Simulation summary

amorphous Ta2O5 with 4.7 OH per nm², reaction Hf(NMe2)4 → HfC8H24N4(H2)* (in which the surface's O-H bond parts, with what it took from the surface in brackets; Hf(NMe2)4 = tetrakis(dimethylamido)hafnium) at a full inhibitor layer of trimethoxy(propyl)silane (bound by Si(nPr)(OMe)3 + H* → SiC5H13O2* + CH4O; 1.6 per nm²), less one molecule per cell,, 1.27 nm² cell, gas at 10 Pa by transition-state theory on rev-vdW-DF2//r2SCAN+rVV10 (remark: not checked against measurements; one patch of a glass that a learned potential made; the product can fall back, so it assumes a further step that takes 1 s; the slab has a lower form; with estimated vibrations) -> log10 of the net rate per site in s⁻¹, ignoring competing reactions (150 °C) -5.1, log10 of the net rate per site in s⁻¹, ignoring competing reactions (250 °C) -8.0, log10 of the net rate per site in s⁻¹, ignoring competing reactions (350 °C) -9.9
amorphous SiO2 with 4.1 OH per 100 Å² of surface, reaction O-H* + SiMe2(C2H4CF3)(NMe2) → O-SiMe2(C2H4CF3)* + HNMe2 (SiMe2(C2H4CF3)(NMe2) = (dimethylamino)dimethyl(3,3,3-trifluoropropyl)silane), 10 Pa gas pressure, 1.45 nm² cell by transition-state theory on r2SCAN+rVV10 (remark: this method missed its lab check on sticking probabilities; one patch of a glass that a learned potential made; the saddle may be that of another motion; the slab has a lower form) -> log10 of the net rate per site in s⁻¹, ignoring competing reactions (150 °C) 2.3, log10 of the net rate per site in s⁻¹, ignoring competing reactions (250 °C) 1.1, log10 of the net rate per site in s⁻¹, ignoring competing reactions (350 °C) 0.3, log10 of the net rate per site in s⁻¹, ignoring competing reactions (450 °C) -0.2
Co(0001) (clean surface), reaction MoO2Cl2 → MoOCl2* + O* at a full inhibitor layer of (dimethylamino)trimethylsilane (bound by SiMe3(NMe2) → SiC5H14N* + ½ H2; 2.0 per nm²), less one molecule per cell,, 10 Pa gas pressure, 1.47 nm² cell by transition-state theory on optB88-vdW//r2SCAN+rVV10 (remark: not checked against measurements; the product can fall back, so it assumes a further step that takes 1 s; with estimated vibrations) -> log10 of the net rate per site in s⁻¹, ignoring competing reactions (250 °C) -4.7, log10 of the net rate per site in s⁻¹, ignoring competing reactions (400 °C) -3.6, log10 of the net rate per site in s⁻¹, ignoring competing reactions (550 °C) -3.0
amorphous Al2O3 with 7.2 OH per 100 Å² of surface, reaction phenol → OPh* + H* (by O-H scission), 10 Pa gas pressure, 1.11 nm² cell by transition-state theory on HSE06-D3(BJ)//r2SCAN+rVV10 (remark: r2SCAN+rVV10 missed its lab check on sticking probabilities; a lower path may exist; includes a surface proton's move; one patch of a glass that a learned potential made; the product can fall back, so it assumes a further step that takes 1 s; the slab has a lower form; with estimated vibrations) -> log10 of the net rate per site in s⁻¹, ignoring competing reactions (150 °C) -2.7, log10 of the net rate per site in s⁻¹, ignoring competing reactions (250 °C) -3.1, log10 of the net rate per site in s⁻¹, ignoring competing reactions (350 °C) -4.9, log10 of the net rate per site in s⁻¹, ignoring competing reactions (450 °C) -6.2
Ru(0001) (clean surface), reaction Ru(tmm)(CO)3 → Ru(tmm)(CO)2* + CO* (Ru(tmm)(CO)3 = tricarbonyl(trimethylenemethane)ruthenium) at a full inhibitor layer of benzenethiol (bound by PhSH → C6H5* + S* + ½ H2; 1.9 per nm²), less one molecule per cell,, 10 Pa gas pressure, 1.57 nm² cell by transition-state theory on rev-vdW-DF2//r2SCAN+rVV10 (remark: not checked against measurements; from a constrained structure, not a true saddle; the product can fall back, so it assumes a further step that takes 1 s; with estimated vibrations) -> log10 of the net rate per site in s⁻¹, ignoring competing reactions (150 °C) 1.8, log10 of the net rate per site in s⁻¹, ignoring competing reactions (250 °C) 1.5, log10 of the net rate per site in s⁻¹, ignoring competing reactions (350 °C) 1.2
amorphous TiO2 with 4.1 OH per nm², reaction O-H* + Ru(tmm)(CO)3 → O-Ru(CO)3(tmm·H)* (Ru(tmm)(CO)3 = tricarbonyl(trimethylenemethane)ruthenium), 1.46 nm² cell, gas at 10 Pa by transition-state theory on optB88-vdW//r2SCAN+rVV10 (remark: r2SCAN+rVV10 missed its lab check on sticking probabilities; one patch of a glass that a learned potential made; the product can fall back, so it assumes a further step that takes 1 s) -> log10 of the net rate per site in s⁻¹, ignoring competing reactions (150 °C) -2.6, log10 of the net rate per site in s⁻¹, ignoring competing reactions (250 °C) -2.5, log10 of the net rate per site in s⁻¹, ignoring competing reactions (350 °C) -4.1, log10 of the net rate per site in s⁻¹, ignoring competing reactions (450 °C) -5.4
bare (100) face of TiN, reaction BuCHCH2 → C6H11* + H* (by C-H scission, with the H going to the surface's N; BuCHCH2 = 1-hexene), 10 Pa gas pressure, 1.16 nm² cell by transition-state theory on rev-vdW-DF2//r2SCAN+rVV10 (remark: this method missed its lab check on sticking probabilities; crowded by its periodic images; the product can fall back, so it assumes a further step that takes 1 s; with estimated vibrations) -> log10 of the net rate per site in s⁻¹, ignoring competing reactions (150 °C) -16.4, log10 of the net rate per site in s⁻¹, ignoring competing reactions (250 °C) -16.0, log10 of the net rate per site in s⁻¹, ignoring competing reactions (350 °C) -15.6, log10 of the net rate per site in s⁻¹, ignoring competing reactions (450 °C) -15.3
disordered RuO2 adlayer on Ru(0001) with surface OH coverage of 3.8 per nm² (model of native RuOx on Ru), reaction TiCl4 → TiCl3* + Cl*, 10 Pa gas pressure, 1.57 nm² cell by transition-state theory on rev-vdW-DF2//r2SCAN+rVV10 (remark: this method missed its lab check on sticking probabilities; a lower path may exist; a structure isn't fully relaxed; its electronic state is in doubt; one patch of a glass that a learned potential made; the product can fall back, so it assumes a further step that takes 1 s; the reference surface relaxed to a lower form) -> log10 of the net rate per site in s⁻¹, ignoring competing reactions (150 °C) -7.8, log10 of the net rate per site in s⁻¹, ignoring competing reactions (250 °C) -6.3, log10 of the net rate per site in s⁻¹, ignoring competing reactions (350 °C) -5.2, log10 of the net rate per site in s⁻¹, ignoring competing reactions (450 °C) -4.6
Pt(111) (clean surface), reaction BuPO3H2 → O2P(OH)Bu* + H* (by O-H scission; BuPO3H2 = butylphosphonic acid), 10 Pa gas pressure, 1.07 nm² cell by transition-state theory on optB88-vdW//r2SCAN+rVV10 (remark: r2SCAN+rVV10 missed its lab check on sticking probabilities; assumes that the H is carried off; its electronic state is in doubt) -> log10 of the net rate per site in s⁻¹, ignoring competing reactions (150 °C) 4.3, log10 of the net rate per site in s⁻¹, ignoring competing reactions (250 °C) 4.3, log10 of the net rate per site in s⁻¹, ignoring competing reactions (350 °C) 4.0, log10 of the net rate per site in s⁻¹, ignoring competing reactions (450 °C) 3.5
Mo(110) (clean surface), reaction HfCl4 → HfCl3* + Cl* at a full inhibitor layer of aniline (bound by aniline → C6H6N* + ½ H2; 2.6 per nm²), less one molecule per cell,, 10 Pa gas pressure, 1.54 nm² cell by transition-state theory on optB88-vdW//r2SCAN+rVV10 (remark: not checked against measurements; the product can fall back, so it assumes a further step that takes 1 s; with estimated vibrations) -> log10 of the net rate per site in s⁻¹, ignoring competing reactions (150 °C) -1.2, log10 of the net rate per site in s⁻¹, ignoring competing reactions (250 °C) -1.0, log10 of the net rate per site in s⁻¹, ignoring competing reactions (350 °C) -0.8
Cu(100) (clean surface), reaction MoF6 → MoF5* + F*, 10 Pa gas pressure, 1.01 nm² cell by transition-state theory on r2SCAN+rVV10 (remark: this method missed its lab check on sticking probabilities; the product can fall back, so it assumes a further step that takes 1 s) -> log10 of the net rate per site in s⁻¹, ignoring competing reactions (150 °C) -4.2, log10 of the net rate per site in s⁻¹, ignoring competing reactions (250 °C) -3.3, log10 of the net rate per site in s⁻¹, ignoring competing reactions (350 °C) -2.8, log10 of the net rate per site in s⁻¹, ignoring competing reactions (450 °C) -2.4
amorphous Si3N4 with 4.3 NH2 and 4.3 NH per nm², reaction N-H* + Hf(MeCp)2Me2 → N-Hf(MeCp)2Me* + CH4 (Hf(MeCp)2Me2 = dimethylbis(methylcyclopentadienyl)hafnium) at a full inhibitor layer of acetic acid (bound by AcOH + NH2* → C2H3O2* + NH3; 4.3 per nm²), less one molecule per cell,, 1.16 nm² cell, gas at 10 Pa by transition-state theory on ωB97M-V//r2SCAN+rVV10 (remark: not checked against measurements; crowded by its periodic images; its edge-sharing tetrahedra may be unusually reactive; one patch of a glass that a learned potential made; the slab has a lower form; with estimated vibrations) -> log10 of the net rate per site in s⁻¹, ignoring competing reactions (150 °C) -13.5, log10 of the net rate per site in s⁻¹, ignoring competing reactions (250 °C) -11.4, log10 of the net rate per site in s⁻¹, ignoring competing reactions (350 °C) -10.0
amorphous HfO2 with 6.7 OH per nm², reaction HfCl4 → HfCl3* + Cl* at a full inhibitor layer of (dimethylamino)trimethylsilane (bound by SiMe3(NMe2) + H* → SiC3H9* + C2H7N; 2.5 per nm²), 1.19 nm² cell, gas at 10 Pa by transition-state theory on rev-vdW-DF2//r2SCAN+rVV10 (remark: not checked against measurements; a higher saddle may lie on the way; from a constrained structure, not a true saddle; one patch of a glass that a learned potential made; the product can fall back, so it assumes a further step that takes 1 s; with estimated vibrations) -> log10 of the net rate per site in s⁻¹, ignoring competing reactions (150 °C) -4.6, log10 of the net rate per site in s⁻¹, ignoring competing reactions (250 °C) -6.3, log10 of the net rate per site in s⁻¹, ignoring competing reactions (350 °C) -7.4
amorphous WO3 with 4.1 × 10¹⁴ OH/cm² (model of W native oxide), reaction Ru(tmm)(CO)3 → Ru(tmm)(CO)2* + CO (Ru(tmm)(CO)3 = tricarbonyl(trimethylenemethane)ruthenium), 10 Pa gas pressure, 1.46 nm² cell by transition-state theory on optB88-vdW//r2SCAN+rVV10 (remark: r2SCAN+rVV10 missed its lab check on sticking probabilities; one patch of a glass that a learned potential made; with estimated vibrations) -> log10 of the net rate per site in s⁻¹, ignoring competing reactions (150 °C) -9.9, log10 of the net rate per site in s⁻¹, ignoring competing reactions (250 °C) -8.1, log10 of the net rate per site in s⁻¹, ignoring competing reactions (350 °C) -6.9, log10 of the net rate per site in s⁻¹, ignoring competing reactions (450 °C) -6.0
bare W(110), reaction C4H9* → C4H8 + H* at a full inhibitor layer of butanethiol (bound by BuSH → C4H9* + S* + ½ H2; 2.7 per nm²), 1.48 nm² cell by transition-state theory on rev-vdW-DF2//r2SCAN+rVV10 (remark: r2SCAN+rVV10 missed its lab check on layers' densities and losses; the loss may only thin the layer) -> log10 of the net rate per site in s⁻¹, ignoring competing reactions (150 °C) 5.4, log10 of the net rate per site in s⁻¹, ignoring competing reactions (250 °C) 7.8, log10 of the net rate per site in s⁻¹, ignoring competing reactions (350 °C) 9.5, log10 of the net rate per site in s⁻¹, ignoring competing reactions (450 °C) 10.6
Cu2O(100) slab with 5.6 bridge-bonded OH per nm² (native Cu oxide model), reaction O-H* + Ru(PhEt)(Et-chd) → O-Ru(PhEt)(Et-chd·H)* (Ru(PhEt)(Et-chd) = (1-ethyl-1,4-cyclohexadiene)(ethylbenzene)ruthenium), 10 Pa gas pressure, 1.43 nm² cell by transition-state theory on r2SCAN+rVV10 (remark: this method missed its lab check on sticking probabilities; a lower path may exist; crowded by its periodic images; the product can fall back, so it assumes a further step that takes 1 s) -> log10 of the net rate per site in s⁻¹, ignoring competing reactions (150 °C) -9.9, log10 of the net rate per site in s⁻¹, ignoring competing reactions (250 °C) -11.1, log10 of the net rate per site in s⁻¹, ignoring competing reactions (350 °C) -11.8, log10 of the net rate per site in s⁻¹, ignoring competing reactions (450 °C) -12.4
amorphous InGaZnO4 with 6.9 OH per 100 Å² of surface, reaction O-H* + HfCl4 → O-HfCl3* + HCl, 10 Pa gas pressure, 1.16 nm² cell by transition-state theory on r2SCAN+rVV10 (remark: this method missed its lab check on sticking probabilities; includes a rearrangement of the surface; one patch of a glass that a learned potential made; the adsorbed molecule has a nearly broken bond; the slab has a lower form) -> log10 of the net rate per site in s⁻¹, ignoring competing reactions (150 °C) -4.7, log10 of the net rate per site in s⁻¹, ignoring competing reactions (250 °C) -1.0, log10 of the net rate per site in s⁻¹, ignoring competing reactions (350 °C) 1.3, log10 of the net rate per site in s⁻¹, ignoring competing reactions (450 °C) 2.9
amorphous MoO3 with 4.1 OH per nm² (a model of molybdenum's native oxide), reaction O-H* + MoCl5 → O-MoCl4* + HCl at a full inhibitor layer of ethanol (bound by EtOH + OH* → C2H5O* + H2O; 3.4 per nm²), less one molecule per cell,, 1.46 nm² cell, gas at 10 Pa by transition-state theory on rev-vdW-DF2//r2SCAN+rVV10 (remark: not checked against measurements; a structure isn't fully relaxed; from a constrained structure, not a true saddle; its electronic state is in doubt; one patch of a glass that a learned potential made; the separated products may be too high; the top may be a constrained point on the way into the layer; with estimated vibrations) -> log10 of the net rate per site in s⁻¹, ignoring competing reactions (250 °C) 4.1, log10 of the net rate per site in s⁻¹, ignoring competing reactions (400 °C) 3.8, log10 of the net rate per site in s⁻¹, ignoring competing reactions (550 °C) 3.2
hydroxylated m-ZrO2(-111) slab carrying 4.5 bridging OH per nm², reaction O-[C4H12NSi]* + HfCl4 → O-HfCl3* + [C4H12NSi]Cl* at a full inhibitor layer of bis(dimethylamino)dimethylsilane (bound by SiMe2(NMe2)2 + H* → SiC4H12N* + C2H7N; 2.3 per nm²), less one molecule per cell,, 10 Pa gas pressure, 1.33 nm² cell by transition-state theory on r2SCAN+rVV10 (remark: not checked against measurements; the product can fall back, so it assumes a further step that takes 1 s; with estimated vibrations) -> log10 of the net rate per site in s⁻¹, ignoring competing reactions (150 °C) -17.2, log10 of the net rate per site in s⁻¹, ignoring competing reactions (250 °C) -13.8, log10 of the net rate per site in s⁻¹, ignoring competing reactions (350 °C) -11.6